Simulation summary

According to r2SCAN+rVV10 on rescaled rev-vdW-DF2 geometries, Nb in place of one Ti atom 1.0 Å below the Si-terminated C49-TiSi2(021) surface (axes a < c < b) (remark: the same calculation in rev-vdW-DF2 missed its lab check on pure metals; the real surface would probably be partly covered by its own adatoms) has an E_sub (Nb replacing Ti, solid Nb and Ti as references) of 0.21 eV and an energy change on moving the impurity to this site from an equivalent site 4.5 Å below the surface of -0.05 eV.
At the r2SCAN+rVV10 on rescaled rev-vdW-DF2 geometries level, the Si-terminated (112) slab of tetragonal MoSi2 with H substituted at one Si site 0.5 Å below the surface (H sits at the side of the vacancy, whose formation is included) (remark: the same calculation in rev-vdW-DF2 missed its lab check on pure metals) shows an E_sub(H_Si), references ½ H2 gas and solid Si of 0.76 eV and an energy change on moving the impurity to this site from an equivalent site 4.4 Å below the surface of -1.67 eV.
According to BEEF-vdW on rescaled rev-vdW-DF2 geometries, Sc in place of one Si atom in the top plane of the Si-terminated NbSi2(10-12) surface (remark: the same calculation in rev-vdW-DF2 missed its lab check on pure metals) has an E_sub (Sc replacing Si, solid Sc and Si as references) of 0.47 eV and an energy change on moving the impurity to this site from an equivalent site 4.1 Å below the surface of -0.82 eV.
According to BEEF-vdW on rescaled rev-vdW-DF2 geometries, the Nb_Co defect 0.1 Å beneath the Co/Si-terminated (100) surface of CoSi (remark: the same calculation in rev-vdW-DF2 missed its lab check on pure metals; the clean slab may be magnetic) has a Nb_Co defect formation energy (μ_Nb from solid Nb, μ_Co from ferromagnetic bulk Co) of 0.96 eV.
At the r2SCAN+rVV10 on rescaled rev-vdW-DF2 geometries level, one H atom replacing one Al atom 1.1 Å under the Al-terminated (110) face of Al3Ti (H sits at the side of the vacancy, whose formation is included) (remark: the same calculation in rev-vdW-DF2 missed its lab check on pure metals) shows an E_sub(H_Al), references ½ H2 gas and solid Al of 1.87 eV and an energy change on moving the impurity to this site from an equivalent site 4.0 Å below the surface of -0.24 eV.
According to r2SCAN+rVV10 on rescaled rev-vdW-DF2 geometries, one hafnium atom incorporated substitutionally on the tantalum sublattice 3.7 Å beneath the epsilon-TaN(10-11) surface terminated by nitrogen (remark: the same calculation in rev-vdW-DF2 missed its lab check on pure metals) has an E_sub (Hf replacing Ta, solid Hf and Ta as references) of -1.36 eV.
At the rev-vdW-DF2 level, H in place of one Ru atom 4.2 Å below the Ru(0001) surface (H sits at the side of the vacancy, whose formation is included) (remark: this method missed its lab check on pure metals) shows an E_sub(H_Ru), references ½ H2 gas and solid Ru of 2.61 eV.
At the RPBE on rescaled rev-vdW-DF2 geometries level, substitutional Pd at a top-layer Ni site of the Ni-terminated δ-Ni2Si(100) surface (axes b < a < c) (remark: the same calculation in rev-vdW-DF2 missed its lab check on pure metals; the clean slab may be magnetic) shows a Pd_Ni defect formation energy (μ_Pd from solid Pd, μ_Ni from ferromagnetic bulk Ni) of -0.47 eV.